At the GGA-PBEsol level, the indium copper oxide In3Cu5O4 [C2/m] shows a ΔHf of -0.42 eV per atom.
According to MACE-MPA-0 (machine-learned potential), TiMo3Co8 [P-4m2] has a ΔHf of -0.03 eV per atom.
According to LDA, the calcium tantalum tin oxide Ca2TaSnO6 [P4/mmm] (remark: doubtful: it includes the strain energy of another functional's geometry) has a ΔHf of -2.76 eV per atom.
At the GGA-PBE level, BaZnSbF [P4/nmm] shows a ΔHf of -1.81 eV per atom.